DFT results

* aqueous-phase oxidation of SiH(GeH₃)₂-GeH₃ at its Si-Ge bond by a peracetic acid/HF mixture (SiGe cluster model), 3 additional explicit water molecules, 1 M preassociated etchant, single-step oxidation: ωB97M-V/C-PCM//B3LYP-D4 (remark: this method missed its lab check; ωB97M-V's barriers for Ge and SiGe are far above those from measured etch rates) overall free-energy barrier ΔG‡ (25 °C, largest climb from the reactants or any earlier minimum) 129.9 kJ mol⁻¹, log10 of the per-bond transition state theory rate in s⁻¹ at 25 °C with 1 M preformed etchant complex -10.0
* β-Ga₂O₃, Ca_Ga-Va_Ga, on Ga bonded to 4 O at 1.84 Å on average and Ga bonded to 6 O at 2.00 Å on average, magnetization 0 μB per cell at charge -2 and 1 μB per cell at charge -3, not the lowest-energy form at charge -2: DD-r2SCAN + one-dimensional multiphonon theory with HSE06 coupling (remark: one charge is never the lowest (negative U); may be a broken-symmetry spin state; the pair isn't bound at some charges; an unsure charge correction; the host also self-traps holes; from an extrapolated curve; other routes probably dominate; such values missed their lab check badly, and real capture can be far faster) direct multiphonon-emission cross section for valence-band hole capture at room temperature, q = -3 3.4e-16 cm²
* threefold-coordinated Si with back bonds to one Ge, one O and one Si near the interface of HfO₂/SiO₂ on Si-strained Si₀.₅Ge₀.₅(001), 0.7 Å into the Si0.5Ge0.5 from interface 1, the upper (001) face of Si0.5Ge0.5 against SiO2, total charge 0, reaction: Si• + H2 → Si-H + H: r²SCAN (remark: one path at one site in one model; the same calculation in HSE06 missed its lab check) reaction energy ΔEr with non-interacting reactants and non-interacting products 1.12 eV
* monoclinic HfO₂ (No. 14), Ti_Hf-Hᵢ, total magnetic moment 1 μB for q = -2 and 2 μB for q = -3: HSE06 (remark: the pair isn't bound at some charges) mass-weighted structural difference ΔQ = (Σ mi ΔR_i²)^½ between charge states -2 and -3 1.63 amu^½ Å, maximum ionic displacement between the -2 and -3 charge states 0.15 angstrom
* o-Hf₀.₅Zr₀.₅O₂(100) on a-SiO₂, O vacancy (charge +2; 0.4 Å into the orthorhombic Hf0.5Zr0.5O2 from the interface; nearest its centre are O at 2.2 Å, O at 2.3 Å and O at 2.3 Å) in a stack: PBEsol on HSE06 geometries (remark: atoms' shifts narrowly missed their lab check; one small model of the interface; the alloy is an ordered stand-in) initial-state O 1s XPS shift produced by the defect at a single atomic site 3.5 Å from its center 0.38 eV, initial-state Si 2p XPS shift produced by the defect at a single atomic site 3.5 Å from its center 0.38 eV, initial-state O 1s XPS shift produced by the defect at a single atomic site 3.6 Å from its center 0.27 eV, initial-state O 1s XPS shift produced by the defect at a single atomic site 3.7 Å from its center 0.34 eV, initial-state Si 2p XPS shift produced by the defect at a single atomic site 3.8 Å from its center 0.43 eV
* sapphire (Al₂O₃), C_O-Mg_Al, charge 0, spin 1/2, about C1 symmetry, nucleus: O with 3 Al at 1.82 to 2.06 Å and 1 Mg at 2.05 Å, 2.54 Å from the atom with the most spin: DD-PBE0 on HSE06 geometries isotropic ¹⁷O HFCC -29.2 MHz, A_dip(¹⁷O) (A∥ = A_iso + 2A_dip) -9.03 MHz, CQ(¹⁷O) 2.41 MHz, spin-up minus spin-down electron count in the atom's Voronoi cell 0.054 electrons
* a-Ga-Zn-O (cation ratio Ga:Zn = 2:1), Zn atom (neighbours O at 1.87, 1.91, 2.03 and 2.05 Å; nearest metal Zn at 2.72 Å; 6.49 Å from the defect) at an O vacancy holding one H (charge 0; as H on metal; the missing O was bonded to 2 Ga and 1 Zn; nearest metals Ga at 1.8 Å, Ga at 1.9 Å, Zn at 3.3 Å, Ga at 3.3 Å and Ga at 3.3 Å): LAK on r2SCAN geometries (remark: not checked against measurements; a learned potential made the glass; the structure isn't a minimum in HSE06; it may ionize in a larger cell; the isotropic part lacks core polarization; this form is never the stable one in HSE06) Fermi contact term a_iso for ⁶⁷Zn 14.4 MHz, ⁶⁷Zn HFC tensor principal value of least magnitude 13.5 MHz, ⁶⁷Zn hyperfine tensor eigenvalue of second-largest magnitude 14.0 MHz, principal ⁶⁷Zn hyperfine coupling constant of largest magnitude 15.6 MHz
* GaF₃(011̄2) slab at its fivefold-coordinated site, ligand transfer F* + BCl3 → Cl* + BFCl2, which hands Cl to a top Ga atom (originally bonded to 5 F), 2.01 nm^2 surface supercell: rev-vdW-DF2//r2SCAN+rVV10 (remark: not checked against measurements; the ligand ends on another atom) ΔE_reaction, most strongly bound state found to noninteracting products 0.93 eV